Task: estimate the hybrid DFT (HSE06) result for amorphous In-Zn-O (In:Zn = 1:1) containing one interstitial O2 molecule (remark: a learned potential made the glass; not checked against measurements, and a related check on crystals missed).
Answer: σ[ε(0/-2)] across void-adjacent sites 0.32 eV and σ[ε(-1/-2)] across void-adjacent sites 0.31 eV

Q: What does hybrid DFT (HSE06) give for an intact O2 molecule in the interstitial space of amorphous In–Ga–Zn oxide (In/Ga/Zn = 1/1/4) (remark: a learned potential made the glass; not checked against measurements, and a related check on crystals missed)?
A: The σ[ε(0/-2)] across void-adjacent sites is 0.12 eV, the σ[ε(0/-1)] across void-adjacent sites is 0.15 eV and the σ[ε(-1/-2)] across void-adjacent sites is 0.24 eV.